When Ag2HgGeS4 (space group I-4) is calculated with r2SCAN meta-GGA, the mean electron mass is 0.12 m_e. When RbZnAuS2 (space group Cmme) is calculated with DFT (PBEsol) (remark: doubtful), the mean electron mass is 0.44 m_e. When RbCsH4P2 (space group Pm) is calculated with r2SCAN meta-GGA, the mean electron mass is 0.70 m_e. We ran DFT (PBEsol) on In2NaI3 (space group Immm) and found that its mean electron mass is 0.34 m_e. When In2MgCl4 (space group C2/m) is calculated with DFT (PBEsol), the mean electron mass is 0.74 m_e. When MgCdH2O2F2 (space group Pm) is calculated with DFT (PBEsol), the mean electron mass is 0.43 m_e. We ran DFT (PBEsol) on Sn3CdPb2S6 (space group C2/m) (remark: doubtful: the gap is so narrow that the bands may be inverted) and found that its mean electron mass is 0.15 m_e. We ran DFT (PBEsol) on AuRbS2 (space group P4/mbm) and found that its mean electron mass is 0.63 m_e. We ran AM05 on GaAl4N5 (space group Imm2) (remark: doubtful) and found that its mean electron mass is 0.37 m_e. We ran DFT (PBEsol) on Zn3SrBa2O6 (space group C2) and found that its mean electron mass is 0.37 m_e. We ran r2SCAN meta-GGA on Mg2NaKGe4O10F2 (space group C2/m) and found that its mean electron mass is 0.45 m_e. When CsAlBiH (space group P3m1) is calculated with DFT (PBEsol), the mean electron mass is 0.06 m_e.